Computed values

thermal-mode ALD Ru on Ru(0001) (precursor: Ru(1,3-CHD)(CO)3, co-reactant: CH3OH), doses: 10 Pa for 2 s then 100 Pa for 10 s, with 5 s purges, chd: 1,3-cyclohexadiene by a mean-field microkinetic model on rev-vdW-DF2 (worse than guessing on published processes) (remark: this model missed its lab check; the model has no sink for the precursor's carbon, so any that stays limits growth; no growth of Ru, with solid C favoured; that may be false, as this functional puts deposition too far uphill; not yet steady; a gap in growth may be false, as a full layer can jam in the model) → net GPC (Ru, 400 °C) 0.00 atoms/nm²